With r2SCAN meta-GGA, we obtain for NiZnSn2O6 (No. 146) a magnetic moment per atom of 0.20 μ_B/atom.
Calculations on CmPd2 (Fd-3m) with HSE06 hybrid DFT (remark: not the ground state) yield a magnetic moment per atom of 2.39 μ_B/atom.